EAM (force field) predicts that MoW₂ (010) in Fmmm (6.7 Å thick film) has a surface energy per unit area of 2.43 J/m^2.

PBEsol gives Al substituting for Ti in Mg2TiGeO6 in R3 (1 in 4) a ΔE_sub of 2.88 eV.

PBEsol predicts that Rb₃CsH₄ in Pm3̄m has an E_form of -0.19 eV atom⁻¹.

PBE predicts that neutral Al_P in Ga₃AlP₄ in P4̄3m (supercell of 32 atoms) (remark: doubtful: the moment doesn't fit the electron count, so bands are partly filled on this k-mesh) has a theoretical widest band gap in the vicinity of the Fermi level of 0.542 eV and a theoretical gap between the highest occupied and lowest unoccupied levels of 0.000 eV.